Within r2SCAN, BaCu2CoSe4 [Ama2] is found to have a ΔEf of -0.75 eV atom⁻¹.
Within r2SCAN, IrPtSi [F-43m] is found to have a ΔEf of -0.74 eV atom⁻¹.
Within r2SCAN, Y3NS3 [P21/c] is found to have a ΔEf of -2.26 eV atom⁻¹.
Sc3AsP2 [Pnma] was studied in r2SCAN, where its ΔEf equals -1.65 eV atom⁻¹.
Within r2SCAN, Y2PdGa [Amm2] is found to have a ΔEf of -0.80 eV atom⁻¹.
Zr3TaN2 [Cmcm] was studied in r2SCAN, where its ΔEf equals -1.26 eV atom⁻¹.
Within r2SCAN+U, CuHBS3O12 [P-1] is found to have a ΔEf of -1.51 eV atom⁻¹.
Within r2SCAN, ZnCo2Ta2Ti5 [P4/mbm] is found to have a ΔEf of -0.12 eV atom⁻¹.
TcHgAg2F8 [P2/m] was studied in r2SCAN, where its ΔEf equals -1.83 eV atom⁻¹.
InMgFrF6 [Imma] was studied in r2SCAN, where its ΔEf equals -3.24 eV atom⁻¹.
C14H10N2NiO4S4 [P-1] was studied in r2SCAN+rVV10, where its ΔEf equals -0.23 eV atom⁻¹.
Within r2SCAN, AgHf3 [Pm-3n] is found to have a ΔEf of 0.07 eV atom⁻¹.
Sc3Li2NaS6 [C2/m] was studied in r2SCAN, where its ΔEf equals -2.01 eV atom⁻¹.
RhNaCs2I6 [Fm-3m] was studied in r2SCAN+rVV10, where its ΔEf equals -1.11 eV atom⁻¹.
InCs2SbI6 [R-3] was studied in r2SCAN+rVV10, where its ΔEf equals -0.99 eV atom⁻¹.
Within r2SCAN, Hf5Ru3 [P4/mmm] is found to have a ΔEf of -0.60 eV atom⁻¹.
Sn2VF6 [P-3m1] was studied in r2SCAN+U, where its ΔEf equals -2.53 eV atom⁻¹.
Within r2SCAN+rVV10, USrRb2Se4 [P2/m] is found to have a ΔEf of -1.78 eV atom⁻¹.
Within r2SCAN+U, Li5VP2O8F2 [P21/c] is found to have a ΔEf of -2.75 eV atom⁻¹.
AuLi3Na2O4 [C2/m] was studied in r2SCAN, where its ΔEf equals -1.49 eV atom⁻¹.
Pa3LiNa4Te8 [R-3m] was studied in r2SCAN+rVV10, where its ΔEf equals -1.11 eV atom⁻¹.
Cd2Mg2RbSb3 [Pmmm] was studied in r2SCAN+rVV10, where its ΔEf equals -0.44 eV atom⁻¹.
Within r2SCAN+U, PuUO4 [R-3m] is found to have a ΔEf of -3.65 eV atom⁻¹.
Within r2SCAN, Ba6Au5Sb [Immm] is found to have a ΔEf of -0.85 eV atom⁻¹.